DFT results

Crystal  Space group  System  Method  Remark  Result
amorphous In-Ga-Zn oxide (In:Ga:Zn = 3:1:1)  -  O atom (neighbours Zn at 1.97 Å (which has 4 O), In at 2.10 Å (5 O), In at 2.20 Å (6 O)), defect-free, quenched sample 5, 1 eV broadening, energy scale calibrated to ZnO's measured peak  r2SCAN with half a core hole  not checked against measurements; a learned potential made the glass  peak cross-section of the O K-edge absorption (1st of 2 peaks) 1.21 Mb; peak cross-section of the O K-edge absorption (2nd of 2 peaks) 0.95 Mb
tetragonal IrO2  P42/mnm  interstitial B diffusion  PBEsol on rescaled r2SCAN geometries  not checked against measurements  migration barrier for diffusion in three dimensions (without zero-point energy) 2.77 eV; migration barrier for diffusion in three dimensions (with zero-point energy from r2SCAN) 2.74 eV
3C-SiC  F-43m  B on Si's site next to B on Si's site, 3C polytype, charge 0, Cs symmetry, local vibrational mode: the 3rd highest of 4, mostly of atoms other than the defect's B and B, in a phonon gap  DFT (r2SCAN)  its lab check passed, but had no case like this  isotope shift of the harmonic wavenumber (¹⁰B in place of ¹¹B at both of the defect's B) 2.1 cm-1
the reaction BHI2* → BHI* + I* on Mo(110)  -  -  optB88-vdW//rev-vdW-DF2  not checked against measurements  reaction energy (each species adsorbed separately) -3.16 eV